{"formula": "Li4H8O4BrCl3", "sg": "Pm", "xc": "SevenNet-0 (machine-learned potential)", "ΔE_mix vs. Cmcm LiH2OCl and Cmcm LiH2OBr [meV atom⁻¹]": 0.851}